We ran DD-r2SCAN on a C_O center in corundum (Al₂O₃) (net spin 1 μB at charge -1 and 0 μB at charge -2, in a metastable form at charge -1) (remark: such values missed their lab check) and found that its vertical photoluminescence energy for electron capture at charge -1 is 3.24 eV, its vertical optical ionization energy, electron to the conduction band, initial charge state -2 is 6.21 eV, its classical (Franck-Condon) emission energy for radiative hole capture at charge -2 is 3.94 eV and its vertical photoionization energy for hole emission from charge state -1 is 6.91 eV.

We ran HISS on Ga on Hf's site next to a vacancy of O in HfZrO4 (Pc) (on the O site with 2 Hf + 1 Zr neighbours at a mean 2.11 Å, net spin 1 μB at charge -2 and 0 μB at charge -3) (remark: it has rearranged away from the named sites; the host also self-traps holes; such values missed their lab check) and found that its classical (Franck-Condon) emission energy for radiative hole capture at charge -3 is 5.00 eV.

We ran DFT-HSE06 on the Hᵢ–Ge_Si complex in 4H-SiC (on the quasi-cubic site of Si, net spin 1 μB at charge 0 and 0 μB at charge -1) (remark: one charge is never the lowest (negative U); the pair isn't bound at some charges; such energies were too low in their lab check) and found that its vertical photoluminescence energy for electron capture at charge 0 is 1.22 eV, its vertical optical ionization energy, electron to the conduction band, initial charge state -1 is 2.56 eV, its classical (Franck-Condon) emission energy for radiative hole capture at charge -1 is 0.58 eV and its vertical photoionization energy for hole emission from charge state 0 is 1.92 eV.

We ran HISS on a Cᵢ center in baddeleyite (ZrO₂) (net spin 0 μB at charge +4 and 1 μB at charge +3, in a metastable form at charge +4) (remark: one charge is never the lowest (negative U); such values missed their lab check) and found that its vertical photoluminescence energy for electron capture at charge +4 is 0.80 eV and its vertical optical ionization energy, electron to the conduction band, initial charge state +3 is 5.23 eV.

We ran DFT-HSE06 on the Hᵢ–Ti_Hf complex in monoclinic HfO₂ (P2₁/c) (net spin 0 μB at charge -1 and 1 μB at charge -2, in a metastable form at charge -2) (remark: one charge is never the lowest (negative U); the pair isn't bound at some charges; such energies were too low in their lab check) and found that its vertical photoluminescence energy for electron capture at charge -1 is 0.13 eV and its vertical optical ionization energy, electron to the conduction band, initial charge state -2 is 2.53 eV.

We ran HISS on the V_N–Si_Al complex in wurtzite AlN (net spin 0 μB at charge +2 and 1 μB at charge +1) (remark: the pair isn't bound at some charges; such values missed their lab check) and found that its vertical photoluminescence energy for electron capture at charge +2 is 1.89 eV, its vertical optical ionization energy, electron to the conduction band, initial charge state +1 is 3.88 eV, its classical (Franck-Condon) emission energy for radiative hole capture at charge +1 is 2.73 eV and its vertical photoionization energy for hole emission from charge state +2 is 4.73 eV.

We ran DFT-r2SCAN on the Se_Si–Al_Si complex in Si-I (net spin 0 μB at charge +1 and 1 μB at charge 0) (remark: such energies were too low in their lab check) and found that its vertical photoluminescence energy for electron capture at charge +1 is 0.15 eV, its vertical optical ionization energy, electron to the conduction band, initial charge state 0 is 0.22 eV, its classical (Franck-Condon) emission energy for radiative hole capture at charge 0 is 0.55 eV and its vertical photoionization energy for hole emission from charge state +1 is 0.63 eV.

We ran DFT-r2SCAN on the V_Zn–Mg_Zn complex in InGaZnO₄ (P2/m) (with its cations ordered, net spin 1 μB at charge -1 and 0 μB at charge -2) (remark: one charge is never the lowest (negative U); such energies were too low in their lab check) and found that its vertical photoluminescence energy for electron capture at charge -1 is 0.96 eV and its vertical photoionization energy for hole emission from charge state -1 is 0.83 eV.

We ran DFT-HSE06 on a Cr_In center in zinc-blende InP (net spin 3 μB at charge 0 and 4 μB at charge -1) (remark: such energies were too low in their lab check) and found that its vertical photoluminescence energy for electron capture at charge 0 is 0.37 eV, its vertical optical ionization energy, electron to the conduction band, initial charge state -1 is 0.76 eV, its classical (Franck-Condon) emission energy for radiative hole capture at charge -1 is 0.59 eV and its vertical photoionization energy for hole emission from charge state 0 is 0.98 eV.

We ran HISS on a Sc_Zn center in zinc-blende ZnS (F-43m) (net spin 0 μB at charge +1 and 1 μB at charge 0) (remark: such values missed their lab check) and found that its vertical photoluminescence energy for electron capture at charge +1 is 0.34 eV, its vertical optical ionization energy, electron to the conduction band, initial charge state 0 is 1.16 eV, its classical (Franck-Condon) emission energy for radiative hole capture at charge 0 is 2.77 eV and its vertical photoionization energy for hole emission from charge state +1 is 3.58 eV.

When a Rh_Ti center in rutile (TiO₂) (net spin 2 μB at charge +1 and 1 μB at charge 0, in a metastable form at charge +1 and 0) is calculated with HISS (remark: depends on the cell's size; such values missed their lab check), the vertical photoluminescence energy for electron capture at charge +1 is 2.32 eV and the vertical optical ionization energy, electron to the conduction band, initial charge state 0 is 3.97 eV.

When Fe on Ga's site in zinc-blende GaAs (F-43m) (net spin 5 μB at charge 0 and 4 μB at charge -1) is calculated with DFT-HSE06 (remark: such energies were too low in their lab check), the vertical photoluminescence energy for electron capture at charge 0 is 0.93 eV, the vertical optical ionization energy, electron to the conduction band, initial charge state -1 is 1.10 eV, the classical (Franck-Condon) emission energy for radiative hole capture at charge -1 is 0.26 eV and the vertical photoionization energy for hole emission from charge state 0 is 0.42 eV.

When a Pd_Ga center in zinc-blende GaP (net spin 3 μB at charge 0 and 2 μB at charge -1) is calculated with HISS (remark: the spin is unsure; such values missed their lab check), the vertical photoluminescence energy for electron capture at charge 0 is 1.43 eV, the vertical optical ionization energy, electron to the conduction band, initial charge state -1 is 1.85 eV, the classical (Franck-Condon) emission energy for radiative hole capture at charge -1 is 0.70 eV and the vertical photoionization energy for hole emission from charge state 0 is 1.11 eV.

When Ti on In's site next to a vacancy of In in bixbyite In2O3 (Ia-3) (on the In site with 6 O neighbours at a mean 2.18 Å and the In site with 6 O neighbours at a mean 2.19 Å, net spin 1 μB at charge -1 and 0 μB at charge -2, in a metastable form at charge -1) is calculated with DD-r2SCAN (remark: one charge is never the lowest (negative U); the host also self-traps holes; such values missed their lab check), the classical (Franck-Condon) emission energy for radiative hole capture at charge -2 is 0.93 eV and the vertical photoionization energy for hole emission from charge state -1 is 3.26 eV.

We ran DD-r2SCAN on a Pd_Ti center in tetragonal SrTiO₃ (net spin 1 μB at charge -1 and 2 μB at charge -2) (remark: depends on the cell's size; may include a distortion of the host itself; such values missed their lab check) and found that its vertical photoluminescence energy for electron capture at charge -1 is 0.16 eV, its vertical optical ionization energy, electron to the conduction band, initial charge state -2 is 2.57 eV, its classical (Franck-Condon) emission energy for radiative hole capture at charge -2 is 1.18 eV and its vertical photoionization energy for hole emission from charge state -1 is 3.59 eV.

We ran DD-r2SCAN on Sn on Hf's site in HfSiO4 (I41/amd) (net spin 0 μB at charge 0 and 1 μB at charge -1) (remark: one charge is never the lowest (negative U); such values missed their lab check) and found that its vertical photoluminescence energy for electron capture at charge 0 is 0.98 eV, its vertical optical ionization energy, electron to the conduction band, initial charge state -1 is 4.00 eV, its classical (Franck-Condon) emission energy for radiative hole capture at charge -1 is 4.58 eV and its vertical photoionization energy for hole emission from charge state 0 is 7.61 eV.